Rb2HfZr3O9 (P21/m, No. 11) by r2SCAN meta-GGA => magnetic moment 0.00 μB per atom
LiLuO2 (P21/c) by HSE06 hybrid DFT => magnetic moment 0.00 μB per atom
HfMn2 (R-3m) by r2SCAN meta-GGA => magnetic moment 0.71 μB per atom
Li2CoI2Cl2 (Cmmm, No. 65) by r2SCAN+rVV10 => magnetic moment 0.00 μB per atom
La3HfSb5 (P63/mcm, No. 193) by r2SCAN meta-GGA => magnetic moment 0.00 μB per atom
Pd7Ga (P-6m2, No. 187) by DFT (PBE) => magnetic moment 0.00 μB per atom
LiLuSe2 (R-3m, No. 166) by HSE06 hybrid DFT => magnetic moment 0.00 μB per atom
KAgTe (P4/nmm, No. 129) by HSEsol => magnetic moment 0.00 μB per atom
CoSb2O3Br2 (P-1, No. 2) by r2SCAN+U+rVV10 => magnetic moment 0.00 μB per atom
KCoPO4·H2O (Pc, No. 7) by r2SCAN+U => magnetic moment 0.00 μB per atom
Li3NO4 (Pmn21, No. 31) by r2SCAN meta-GGA => magnetic moment 0.00 μB per atom
RbLa2CuS6 (Imm2) by r2SCAN+rVV10 => magnetic moment 0.00 μB per atom
Rh2FeSi (I4/mmm, No. 139) by r2SCAN meta-GGA => magnetic moment 1.03 μB per atom
NiPa2O6 (P42/mnm, No. 136) by r2SCAN+U => magnetic moment 0.00 μB per atom
Cs2RbScCl6 (P21/c, No. 14) by r2SCAN+rVV10 => magnetic moment 0.00 μB per atom
chalcopyrite CdGeAs2 by DFT (PBEsol) => magnetic moment 0.00 μB per atom
NbSI (F-43m, No. 216) by r2SCAN+rVV10 (remark: the magnetic order is undecided) => magnetic moment 0.17 μB per atom
Ca2FeTiO6 (P-1, No. 2) by r2SCAN meta-GGA => magnetic moment 0.00 μB per atom
BaSb2O4 (Pbcn, No. 60) by r2SCAN+rVV10 => magnetic moment 0.00 μB per atom
TbAgO2 (R-3m, No. 166) by r2SCAN meta-GGA (remark: 4f moments left out) => magnetic moment 0.00 μB per atom
ScZrTaB6 (P6mm, No. 183) by r2SCAN meta-GGA => magnetic moment 0.00 μB per atom
B2 ScCd (Pm-3m) by r2SCAN meta-GGA => magnetic moment 0.00 μB per atom
BaCuScSe3 (Cmcm, No. 63) by DFT (PBE) => magnetic moment 0.00 μB per atom
CoNiBe2 (R-3m, No. 166) by r2SCAN meta-GGA (remark: the magnetic order is undecided) => magnetic moment 0.00 μB per atom